{"formula": "GeH(OH)2-SiH3 cluster model of SiGe at the first transition state of germanium–silicon bond scission by HF2⁻ in water", "case": "3 further explicit waters, etchant at 1 mol/L, direct path with no adduct; at this point: Ge-F forms, Ge-Si breaks and 2 H transfers", "xc": "B3LYP-D4/C-PCM", "Ge-Si distance (bond to the leaving group) [Å]": 3.481, "magnitude of the imaginary frequency [cm-1]": 84, "Ge-F distance (forming bond) [Å]": 1.812, "angle between the forming bond and the bond to the leaving group [degrees]": 166}